Calculated properties

r2SCAN predicts that cubic boron arsenide (+2% biaxial strain in (110), no Poisson relaxation) has an average nearest-neighbor distance ⟨dNN⟩ of 2.090 Å, a minimum distance from As to its nearest neighbors of 2.090 Å and a d_max from As to its first coordination shell of 2.110 Å. TM predicts that Ir3Au [Cmmm] (on the lattice of Pt3Au) has a mean density of states in a window of roughly ±0.2 eV centred on EF of 1.555 states/eV per atom.